First-principles data

- LaRuIrP2 (P4/nmm), neutral H_i center, 30-atom cell, μi = μi(pure element): PET-OMAD-S (machine-learned potential) E_f 0.25 eV
- BaMgAsH (P4/nmm), neutral V_H center, 32-atom cell, μi = μi(pure element): DFT (PBEsol) E_f 1.07 eV
- Rb2AgCoCl6 (Fm-3m): AM05 calculated occupied-unoccupied gap 0.057 eV
- VRh6Al (P4/mmm), neutral Al-on-V antisite, 32-atom cell, from the pure elements: DFT (PBEsol) E_f -0.03 eV
- elpasolite Rb2NaCuF6, Zn_Cu center, 1 of 4 replaced: r2SCAN meta-GGA (remark: doubtful: two programs disagree under PBEsol) substitutional energy -0.55 eV
- Li6UO6(10-11) (R-3m), film thickness 10.3 Å: HSEsol E_vac − E_VBM 5.78 eV
- tetragonal Cu2CdGeSe4, Sn_Se center, 1 of 16 replaced: r²SCAN+SOC (remark: doubtful: it includes the strain energy of another functional's geometry) substitutional energy 2.18 eV
- HfCuSn (I4/mmm), Pb_Sn center, 1 of 10 replaced: r2SCAN meta-GGA unit-cell parameter a 4.022 Å, unit-cell parameter c 13.93 Å, mean dopant–neighbour distance over the 9 closest atoms 2.844 Å, lattice volume change on a per-atom basis 0.562 %
- Ca2CoTeO6 (P21/c), neutral Ca-on-Co antisite, 40-atom cell: PBEsol+DMFT highest long-lived on-site d-electron moment in the paramagnetic (PM) phase 2.861 Bohr magnetons, largest instantaneous d-electron local moment 2.887 Bohr magnetons
- IrSn2, (311) film, about 8 Å thick: HISS mean density of states in a window of roughly ±0.2 eV centred on EF 0.563 states/eV per atom
- Ga5N3Se2S (Pmm2): PET-OMAD-S (machine-learned potential) transverse wave speed cT in a polycrystalline solid 3.279 km s⁻¹, Debye characteristic temperature from elastic data 433.9 K
- Ti3IrPdIn3 (P-6), Mn_Ti center, 1 of 9 replaced: vdW-DF2 mean density of states in a window of roughly ±0.4 eV centred on EF 0.784 states/eV per atom, spin polarization ratio near the Fermi energy 0.91 %, net spin magnetic moment per cell 3.979 Bohr magnetons, maximum site-projected spin moment 3.498 Bohr magnetons
- Lu3In5 (Cmmm): HSE12+SOC volume 24.6 Å³ per atom
- ordered Sn0.5Si0.125Ge0.375 (P3m1): AM05 mean density of states in a window of roughly ±0.4 eV centred on EF 0.048 states/eV per atom
- HfSn3S3Se5 (P3m1), Sb_S center (site 3 of 3), 1 of 9 replaced: DFT-LDA (remark: doubtful: it includes the strain energy of another functional's geometry) substitutional energy 1.71 eV
- Y4Sc3(110) (I4/mmm), film thickness 12.1 Å: HSE06 hybrid DFT mean density of states in a window of roughly ±0.2 eV centred on EF 1.445 states/eV per atom